Computed values

- aluminum sulfide (Al$_2$S$_3$) [R-3c]: DFT-HSE06 volume 17 Å³/atom